Simulation summary

At the PET-OMat-S+D3(BJ) (machine-learned potential) level, cubic Kr (Fm-3m, no. 225) shows an atomic volume of 51.9 Å^3/atom.